| Formula | Space group | Theory | Incompressibility [GPa] |
|---|---|---|---|
| YInTe₃ | Cmc2₁ | r2SCAN+rVV10 | 25 |
| RbBiO₂ | C2/c | r²SCAN | 27 |
| Ti₂MoAl | P4/mmm | r²SCAN | 145 |
| CdAl₄P₄Se | I4̄ | r²SCAN | 78 |